Simulation summary

Within MACE-MPA-0 (machine-learned potential), ordered Mg0.5Zn0.5O (space group R-3m) (-1.5% equibiaxial strain in (0001), other strain components zero) is found to have a lowest optical phonon at the zone centre (negative if imaginary) of 161.4 cm⁻¹.
NaLiCo2O4 (space group Pmm2) (-2.4% uniaxial strain parallel to [001]) was studied in DFT-PBEsol (remark: doubtful), where its density of states within about 0.2 eV of the Fermi level equals 0.422 states/eV per atom.